{"formula": "(0 1 0)-oriented titanium monosilicide surface", "sg": "Cmmm, orthorhombic", "case": "16.4 Å film", "xc": "GGA-PBEsol", "work function φ [eV]": 3.65}
{"formula": "ZrN", "case": "(10-10) film, about 8 Å thick, with Ta for the outermost Zr", "xc": "GGA-PBE", "work function φ [eV]": 3.77}
{"formula": "(0 1 0)-oriented ordered NiGe₀.₅Si₀.₅ surface", "sg": "Pmc2₁, orthorhombic", "case": "17.2 Å film", "xc": "r2SCAN+rVV10", "work function φ [eV]": 4.46}
{"formula": "(112̄0)-oriented NiAl₆ surface", "sg": "R3̄m, rhombohedral", "case": "7.1 Å film", "xc": "GGA-PBEsol", "work function φ [eV]": 4.19}
{"formula": "TaWSe4", "sg": "C2/m", "case": "sheet, 2 layers", "xc": "PBE+D3(BJ)", "work function φ [eV]": 5.33}
{"formula": "CoFe", "case": "(110) thin film, about 12 Å thick, with Mn for the outermost Fe", "xc": "r²SCAN", "work function φ [eV]": 4.66}
{"formula": "(1 0 0)-oriented TiPtSiGe surface", "sg": "Pmn2₁, orthorhombic", "case": "7.3 Å film", "xc": "r²SCAN", "work function φ [eV]": 4.47}
{"formula": "LiRuGa₂", "case": "(110) thin film, about 11 Å thick", "xc": "GGA-PBEsol", "work function φ [eV]": 4.30}
{"formula": "(1 1 0)-oriented W₂CoNi surface", "sg": "Pmmm, orthorhombic", "case": "8.7 Å film", "xc": "GGA-PBE", "work function φ [eV]": 5.08}
{"formula": "(0 0 1)-oriented tantalum disilicide surface", "sg": "I4/mmm, tetragonal", "case": "8.2 Å film", "xc": "GGA-PBEsol", "work function φ [eV]": 4.15, "measured": "TaSi2 (P6222): work function = 4.71 eV (298 K)"}
{"formula": "vanadium tribromide", "case": "two-dimensional (2D) nanosheet", "xc": "WC", "work function φ [eV]": 5.61}
{"formula": "(112̄0)-oriented AlNbN₂ surface", "sg": "R3̄m, rhombohedral", "case": "4.3 Å film", "xc": "GGA-PBEsol", "work function φ [eV]": 3.97}
{"formula": "corundum-type Ti2O3", "sg": "R-3c", "case": "(0001) surface, 9.3 Å film", "xc": "GGA-PBEsol", "work function φ [eV]": 3.18, "measured": "Ti2O3 (R-3c): work function = 3.9 eV (single crystal, (10-12) face, UHV cleaved)"}
{"formula": "PdAuSn₈", "case": "(010) thin film, about 12 Å thick (on the ordered crystal's own axes), with Bi for the outermost Sn", "xc": "GGA-PBEsol", "work function φ [eV]": 3.98}
{"formula": "Y2Sc3AlN6", "sg": "C2/m", "case": "(010) surface, 4.9 Å film", "xc": "GGA-PBE", "work function φ [eV]": 2.88}
{"formula": "HfNb3N4", "sg": "Imm2", "case": "(100) surface, 4.5 Å film", "xc": "GGA-PBE", "work function φ [eV]": 3.88}
{"formula": "ordered Sb₂S₁.₅Te₁.₅", "sg": "Cm, monoclinic", "case": "two-dimensional (2D) nanosheet, 3 layers", "xc": "PBE+D3", "remark": "doubtful", "work function φ [eV]": 5.81}
{"formula": "(0001)-oriented metallic silver surface", "sg": "R3̄m, rhombohedral", "case": "4.7 Å film", "xc": "GGA-PBEsol", "work function φ [eV]": 4.53, "measured": "Ag (phase not stated): work function = 4.5 eV (approximate value, before Cs deposition)"}
{"formula": "(112̄0)-oriented ordered Ta₀.₅Nb₀.₅N surface", "sg": "P6̄m2, hexagonal", "case": "5.9 Å film", "xc": "GGA-PBEsol", "work function φ [eV]": 3.99}
{"formula": "LaIrSi3", "sg": "I4mm", "case": "(100) surface, 6.4 Å film", "xc": "GGA-PBE", "work function φ [eV]": 3.99}
{"formula": "(112̄0)-oriented Si₂CGe surface", "sg": "P3m1, trigonal", "case": "5.1 Å film", "xc": "GGA-PBEsol", "work function φ [eV]": 4.84}
{"formula": "(1 0 0)-oriented calcium pernitride surface", "sg": "I4/mmm, tetragonal", "case": "5.3 Å film", "xc": "PBE+D4", "work function φ [eV]": 2.55}
{"formula": "(0 0 1)-oriented PdTeSe surface", "sg": "C2/m, monoclinic", "case": "17.3 Å film", "xc": "DFT-LDA", "work function φ [eV]": 5.00}
{"formula": "(1 0 1)-oriented θ-Al₂Cu surface", "sg": "I4/mcm, tetragonal", "case": "5.7 Å film", "xc": "WC", "work function φ [eV]": 4.48}